Computed values

According to r²SCAN+rVV10, MoGaTe2 (space group C2/m) has a formation energy per atom of -0.29 eV per atom.
At the r2SCAN level, Nb3N4 (space group Cmcm) shows a mass density of 7.29 g/cm3, an energy relative to the most stable decomposition products of 92 meV atom⁻¹, a cohesive energy of 6.62 eV per atom and a total DOS at the Fermi energy of 0.33 per eV per atom.